Simulation summary

the bond scission of adsorbed CH3C(CH3)OH that gives CH3C(CH2)OH* and H* on ruthenium (0001) was studied in harmonic transition-state theory on RPBE//rev-vdW-DF2, where its log10 of the forward rate constant in s⁻¹ (200 °C) equals 8.4, its log10 of the forward rate constant in s⁻¹ (300 °C) equals 9.2, its log10 of the forward rate constant in s⁻¹ (400 °C) equals 9.8 and its log10 of the backward rate constant in s⁻¹ (300 °C, per site at unit coverages) equals 4.8.
the surface reaction MoCl5(ads) + Si(ads) → MoCl4(ads) + SiCl(ads) on Mo(110) bearing 10.7 preadsorbed Si per nm² (slab area 1.12 × 10⁻¹⁴ cm² per cell) was studied in harmonic transition-state theory on rev-vdW-DF2 (remark: this method missed its lab check on clean surfaces' barriers; an adsorbed state may be short-lived; it may split as it lands; the saddle has no imaginary mode on a rigid slab; the barrier may be too low, as DFT didn't follow the whole path; DFT didn't follow the whole path; may be too fast, as any rise to the separated fragments isn't counted), where its log10 of the forward rate constant in s⁻¹ (200 °C, per site at unit coverages) equals 7.4, its log10 of the forward rate constant in s⁻¹ (300 °C, per site at unit coverages) equals 8.1 and its log10 of the forward rate constant in s⁻¹ (400 °C, per site at unit coverages) equals 8.6.
the reaction Ir(EtCp)(cod)* → Ir(cyclo[C(CHCH3)CHCHCHCH])(cod)* + H* on Ir(111) precovered with 0.6 (EtCp) per nm² (1.61 nm² cell, cod: 1,5-cyclooctadiene) was studied in harmonic transition-state theory on RPBE//rev-vdW-DF2 (remark: may be too fast, as any rise to the separated fragments isn't counted; the reactant is unbound in this method, so this means little), where its log10 of the forward rate constant in s⁻¹ (200 °C) equals 3.1, its log10 of the forward rate constant in s⁻¹ (300 °C) equals 4.8 and its log10 of the forward rate constant in s⁻¹ (400 °C) equals 6.0.